According to LDA, cubic Cu3O12Ru4 (Im-3) has a D(E) averaged from about 0.4 eV below to about 0.4 eV above EF of 0.726 states/eV per atom.
At the HSEsol+SOC level, orthorhombic Cu4Ni7PdSn4 (Pmmm) shows a D(E) averaged from about 0.4 eV below to about 0.4 eV above EF of 0.390 states/eV per atom and a mixing energy relative to Pd2CuSn and Ni2CuSn in the Pmmm structure of 13.34 meV/atom.
According to r2SCAN+SOC, tetragonal BiScZr (I4/mmm) has a D(E) averaged from about 0.4 eV below to about 0.4 eV above EF of 0.919 states/eV per atom.
At the MS-B86bl level, a gold atom occupying a manganese lattice site in tetragonal MnN (I4/mmm) (1 in 16) shows a D(E) averaged from about 0.4 eV below to about 0.4 eV above EF of 0.371 states/eV per atom, an electron spin polarization in an energy window around EF of 13.81 %, a net magnetic moment of the simulation cell (spin only) of 3.988 μB and a maximum local spin moment of 3.419 μB.
At the r2SCAN+SOC level, a neutral molybdenum vacancy defect (next to 5 Al and 9 Mo) in tetragonal Al3Mo4 (I4/mmm) (35-atom cell) shows a D(E) averaged from about 0.4 eV below to about 0.4 eV above EF of 0.460 states/eV per atom.
At the HSE06 level, ScCu5 (F-43m) shows a D(E) averaged from about 0.4 eV below to about 0.4 eV above EF of 0.425 states/eV per atom.
At the PBEsol level, a phosphorus atom occupying a nitrogen lattice site (site 2 of 2) in hexagonal C3N4Nb7 (P-6m2) (25% P) shows a D(E) averaged from about 0.4 eV below to about 0.4 eV above EF of 0.501 states/eV per atom.
According to optB88-vdW, a neutral selenium vacancy defect in tetragonal Ag2BaInSe4 (I-42m) (32-atom cell) has a D(E) averaged from about 0.4 eV below to about 0.4 eV above EF of 0.222 states/eV per atom.
According to SOGGA, InSb-IV (Cmcm) has a D(E) averaged from about 0.4 eV below to about 0.4 eV above EF of 0.364 states/eV per atom.
According to GAM, a neutral Ga-on-Sb antisite in GaBAsSb (Pmm2) (32-atom cell) has a D(E) averaged from about 0.4 eV below to about 0.4 eV above EF of 0.092 states/eV per atom.
At the LDA level, Hf3Ti2Se9Te (P3m1) shows a D(E) averaged from about 0.4 eV below to about 0.4 eV above EF of 0.278 states/eV per atom.
According to HSE06, a platinum atom occupying a germanium lattice site in L12 Fe3Ge (1 in 8) has a D(E) averaged from about 0.4 eV below to about 0.4 eV above EF of 0.371 states/eV per atom, an electron spin polarization in an energy window around EF of -30.33 %, a net magnetic moment of the simulation cell (spin only) of 66.15 μB and a maximum local spin moment of 2.957 μB.
At the PBEsol level, an iridium atom occupying a platinum lattice site (4-fold site) in monoclinic Ge3NiPd3Pt2 (Pm) (1 in 8) shows a D(E) averaged from about 0.4 eV below to about 0.4 eV above EF of 0.304 states/eV per atom.
At the r2SCAN+SOC level, tetragonal In7MgSr2 (P-4m2) shows a D(E) averaged from about 0.4 eV below to about 0.4 eV above EF of 0.266 states/eV per atom.
At the r2SCAN+SOC level, Ag substituting for Pt in Ti2RhPtCu2Al2 (P-4m2) (1 in 4) shows a D(E) averaged from about 0.4 eV below to about 0.4 eV above EF of 0.498 states/eV per atom.
At the optB88-vdW level, tetragonal AlLa5Mg4 (P4/mmm) shows a D(E) averaged from about 0.4 eV below to about 0.4 eV above EF of 0.957 states/eV per atom.
According to r2SCAN+rVV10, a zinc atom occupying a silver lattice site in cubic Ag3AsO4 (P-43n) (1 in 12) has a D(E) averaged from about 0.4 eV below to about 0.4 eV above EF of 0.052 states/eV per atom.
According to r2SCAN+D3(BJ), a neutral copper interstitial in trigonal Hf3S5Se5Ta2 (P3m1) (45-atom cell) has a D(E) averaged from about 0.4 eV below to about 0.4 eV above EF of 0.354 states/eV per atom.
At the LDA level, a boron atom occupying a carbon lattice site (site 3 of 5) in monoclinic C5GeSi6 (Pm) (1 in 10) shows a D(E) averaged from about 0.4 eV below to about 0.4 eV above EF of 0.051 states/eV per atom.
According to OFR2, orthorhombic Mo2Si4TaTi (Pmm2) has a D(E) averaged from about 0.4 eV below to about 0.4 eV above EF of 0.478 states/eV per atom.
At the LDA level, a hafnium atom occupying a titanium lattice site in hexagonal PoTi (P63/mmc) (5.56% Hf) (remark: doubtful: the cells may differ in a second way, such as a distortion that only some of them made, so their differences needn't come from the stated change) shows a D(E) averaged from about 0.4 eV below to about 0.4 eV above EF of 0.955 states/eV per atom.
According to r²SCAN, a scandium atom occupying a titanium lattice site (6-fold site) in cubic CoTi2 (Fd-3m) (1 in 16) (remark: doubtful: the average over energy may be far from the value at the Fermi level itself, and can even change the other way) has a D(E) averaged from about 0.4 eV below to about 0.4 eV above EF of 1.030 states/eV per atom.
At the HSE03 level, a lead atom occupying a niobium lattice site (14-fold site) in tetragonal Nb3Ta4V (P4/mmm) (1 in 12) shows a D(E) averaged from about 0.4 eV below to about 0.4 eV above EF of 1.045 states/eV per atom.
At the HSE12s level, Zn substituting for Ga (site 1 of 3) in Ca2Pt3InGa4 (C222) (1 in 12) shows a D(E) averaged from about 0.4 eV below to about 0.4 eV above EF of 0.373 states/eV per atom.
According to r²SCAN, a gallium atom occupying an aluminum lattice site in L21 AlCo2Ti (1 in 8) has a D(E) averaged from about 0.4 eV below to about 0.4 eV above EF of 0.357 states/eV per atom, an electron spin polarization in an energy window around EF of 80.87 %, a net magnetic moment of the simulation cell (spin only) of 8 μB and a maximum local spin moment of 0.828 μB.
At the r2SCAN+SOC level, a neutral Sn vacancy (site 3 of 5) in La3ScSn12 (P4/mmm) (32-atom cell) shows a D(E) averaged from about 0.4 eV below to about 0.4 eV above EF of 0.521 states/eV per atom.
According to vdW-DF3-opt1, a cobalt atom occupying a nickel lattice site in hexagonal IrNi2Zn3Zr3 (P-62m) (1 in 6) has a D(E) averaged from about 0.4 eV below to about 0.4 eV above EF of 0.736 states/eV per atom.
According to r²SCAN, a tin atom occupying an aluminum lattice site in B8 AlP (1 in 36) has a D(E) averaged from about 0.4 eV below to about 0.4 eV above EF of 0.151 states/eV per atom.
According to optB88-vdW, a gallium atom occupying a germanium lattice site in cubic AuCaGeY (F-43m) (1 in 8) has a D(E) averaged from about 0.4 eV below to about 0.4 eV above EF of 0.330 states/eV per atom.
At the LDA level, a tellurium atom occupying a selenium lattice site (next to 3 Y) in monoclinic La3Se6Y2 (C2/m) (1 in 18) shows a D(E) averaged from about 0.4 eV below to about 0.4 eV above EF of 0.362 states/eV per atom.
At the PBEsol level, A15 AuZr3 shows a D(E) averaged from about 0.4 eV below to about 0.4 eV above EF of 1.034 states/eV per atom.
According to HSE06, a neutral Sr-on-Zn antisite (4-fold site) in Sr2Zn3Ga4Ge (P-4m2) (30-atom cell) has a D(E) averaged from about 0.4 eV below to about 0.4 eV above EF of 0.252 states/eV per atom.